Calculated properties

TiSn$_{4}$S$_{2}$Se$_{8}$ (P3m1, no. 156), neutral S-on-Se antisite defect (site 2 of 8), 60-site supercell, all Δμ = 0 relative to the elemental phases / r2SCAN+D3(BJ) (remark: doubtful: the cells may differ in a second way, such as a distortion that only some of them made, so their differences needn't come from the stated change) / defect formation energy -0.26 eV
Sr$_{2}$Mg$_{4}$InGe$_{3}$ (P$\bar{4}$m2, no. 115), neutral Mg-on-Ge antisite defect (4-fold site), 30-site supercell, all Δμ = 0 relative to the elemental phases / r2SCAN+D3(BJ) / defect formation energy 0.63 eV
TiSn$_{3}$S$_{8}$ (R$\bar{3}$m, no. 166), neutral Sn self-interstitial, 24-site supercell, all Δμ = 0 relative to the elemental phases / LDA (remark: doubtful: it includes the strain energy of another functional's geometry) / defect formation energy -1.17 eV
Ca2Au3Zn6 (P31m), neutral Au interstitial, 33-atom cell, from the pure elements / PET-OMAD-S (machine-learned potential) / defect formation energy -0.06 eV
Ta2WMo2Si3 (C2/c), neutral Si vacancy (next to 4 Mo, 2 Si and 4 Ta), 32-atom cell, from the pure elements / r2SCAN+D3(BJ)+SOC (remark: doubtful: it includes the strain energy of another functional's geometry) / defect formation energy 3.01 eV
HfPd$_{5}$Al (P4/mmm, no. 123), neutral Hf-on-Al antisite defect, 56-site supercell, all Δμ = 0 relative to the elemental phases / PBEsol / defect formation energy 1.42 eV
MoVSe4 (Pmma), neutral Mo vacancy, 24-atom cell, from the pure elements / r2SCAN+rVV10 (remark: doubtful: it includes the strain energy of another functional's geometry) / defect formation energy 3.95 eV
Sr$_{2}$MgAg$_{3}$Bi$_{4}$ (P$\bar{4}$m2, no. 115), neutral Ag-site vacancy (4-fold site), 30-site supercell, all Δμ = 0 relative to the elemental phases / r2SCAN+SOC (remark: doubtful: it includes the strain energy of another functional's geometry) / defect formation energy -0.31 eV
Ga$_{7}$PAs$_{4}$Sb$_{2}$ (C2, no. 5), neutral Sb-site vacancy (site 1 of 2), 28-site supercell, all Δμ = 0 relative to the elemental phases / r2SCAN / defect formation energy 2.83 eV
Zr$_{3}$Ti$_{3}$Au$_{2}$ (Pmm2, no. 25), neutral Zr-site vacancy (site 2 of 2), 32-site supercell, all Δμ = 0 relative to the elemental phases / PBEsol / defect formation energy 1.93 eV
Mg$_{2}$RhIn$_{3}$ (Pmma, no. 51), neutral Mg-site vacancy (10-fold site), 24-site supercell, all Δμ = 0 relative to the elemental phases / PBEsol / defect formation energy 1.28 eV
Y$_{3}$Sc$_{2}$InN$_{6}$ (P4mm, no. 99), neutral Y-on-In antisite defect, 48-site supercell, all Δμ = 0 relative to the elemental phases / r2SCAN+D3(BJ) / defect formation energy -4.15 eV
SrCaY₄S₈ (R3m), neutral vacant S site (next to 1 Sr and 3 Y), relative to the pure elements, supercell of 28 atoms / r2SCAN+rVV10 / defect formation energy 5.28 eV
La$_{10}$Sn$_{3}$Sb$_{3}$ (P$\bar{6}$2m, no. 189), neutral Sn-site vacancy, 32-site supercell, all Δμ = 0 relative to the elemental phases / MACE-MPA-0 (machine-learned potential) / defect formation energy 2.84 eV
BaAg$_{2}$ZnF$_{8}$ (P$\bar{1}$, no. 2), neutral F self-interstitial, 36-site supercell, all Δμ = 0 relative to the elemental phases / PET-MAD-S 1.6 (machine-learned potential) / defect formation energy -1.49 eV
AcYTl$_{2}$Se$_{4}$ (P2/m, no. 10), neutral Tl-on-Ac antisite defect, 32-site supercell, all Δμ = 0 relative to the elemental phases / PBEsol / defect formation energy 4.92 eV
ScNi$_{8}$Au$_{3}$ (R3m, no. 160), neutral Sc-on-Au antisite defect (next to 3 Au, 12 Ni and 1 Sc), 36-site supercell, all Δμ = 0 relative to the elemental phases / vdW-DF-cx (remark: doubtful: it includes the strain energy of another functional's geometry) / defect formation energy -2.48 eV
TaWMo2S8 (Pm), neutral Mo vacancy (site 1 of 2), 24-atom cell, from the pure elements / r2SCAN+SOC (remark: doubtful: it includes the strain energy of another functional's geometry) / defect formation energy 6.44 eV
Y$_{3}$Co$_{2}$Al$_{9}$ (Immm, no. 71), neutral Al-site vacancy (10-fold site), 28-site supercell, all Δμ = 0 relative to the elemental phases / TM (remark: doubtful: it includes the strain energy of another functional's geometry) / defect formation energy 2.11 eV
MoV4SSe9 (R3m), neutral Se vacancy (site 3 of 9), 45-atom cell, from the pure elements / PET-OMat-S (machine-learned potential) (remark: doubtful: it includes the strain energy of another functional's geometry) / defect formation energy 1.31 eV
Ta5C2N3 (Cm), neutral Ta vacancy (site 1 of 5), 30-atom cell, from the pure elements / rev-vdW-DF2 (remark: doubtful: it includes the strain energy of another functional's geometry) / defect formation energy 4.16 eV
Zn$_{4}$STe$_{3}$ (Amm2, no. 38), neutral Te self-interstitial, 32-site supercell, all Δμ = 0 relative to the elemental phases / PET-OMat-S+D3(BJ) (machine-learned potential) / defect formation energy 1.81 eV
MgPb$_{5}$S$_{2}$Se$_{4}$ (P$\bar{1}$, no. 2), neutral Pb-site vacancy (next to 6 Se), 36-site supercell, all Δμ = 0 relative to the elemental phases / PBEsol (remark: doubtful) / defect formation energy 1.89 eV
Rh$_{2}$CuAgAl$_{8}$ (P$\bar{1}$, no. 2), neutral Cu-on-Al antisite defect (site 2 of 4), 24-site supercell, all Δμ = 0 relative to the elemental phases / r2SCAN+D3(BJ)-ATM (remark: doubtful: it includes the strain energy of another functional's geometry) / defect formation energy -0.26 eV
MnPd$_{14}$Cu (P4/mmm, no. 123), neutral Pd-site vacancy (site 2 of 5), 32-site supercell, all Δμ = 0 relative to the elemental phases / r2SCAN / defect formation energy 1.13 eV
Hf$_{4}$Zr$_{3}$C$_{2}$N$_{5}$ (P1, no. 1), neutral Hf-site vacancy (site 1 of 4), 42-site supercell, all Δμ = 0 relative to the elemental phases / PET-OMat-S (machine-learned potential) / defect formation energy 2.40 eV
KNa$_{2}$AsS$_{4}$ (I$\bar{4}$2m, no. 121), neutral As-on-Na antisite defect, 32-site supercell, all Δμ = 0 relative to the elemental phases / HSE06 (remark: doubtful: it includes the strain energy of another functional's geometry) / defect formation energy 3.98 eV
VRhSb (F$\bar{4}$3m, no. 216), neutral Sb-on-Rh antisite defect, 24-site supercell, all Δμ = 0 relative to the elemental phases / AM05 (remark: doubtful: it includes the strain energy of another functional's geometry) / defect formation energy 4.58 eV
YSc$_{4}$AlN$_{6}$ (P2/m, no. 10), neutral Al-on-Sc antisite defect (site 2 of 2), 24-site supercell, all Δμ = 0 relative to the elemental phases / LDA (remark: doubtful: it includes the strain energy of another functional's geometry) / defect formation energy 2.43 eV
Sc$_{3}$Hf$_{5}$N$_{8}$ (R$\bar{3}$m, no. 166), neutral Hf-site vacancy (site 2 of 3), 32-site supercell, all Δμ = 0 relative to the elemental phases / r2SCAN / defect formation energy 2.70 eV
Ca$_{2}$RhPt$_{3}$Si$_{4}$ (P$\bar{4}$m2, no. 115), neutral Ca-on-Pt antisite defect (4-fold site), 40-site supercell, all Δμ = 0 relative to the elemental phases / PET-MAD-S 1.6 (machine-learned potential) / defect formation energy 3.49 eV
Sb$_{4}$O$_{5}$Br$_{2}$ (P2$_{1}$/c, no. 14), neutral Br-site vacancy, 44-site supercell, all Δμ = 0 relative to the elemental phases / r2SCAN+D3(BJ) (remark: doubtful: it includes the strain energy of another functional's geometry) / defect formation energy 2.97 eV